First-principles data

r2SCAN meta-GGA run on monoclinic ZnCu2GeTe3S (#8), +1.2% strain applied along the [010] axis (remark: without LO-TO splitting) finished: top optical phonon = 301 cm⁻¹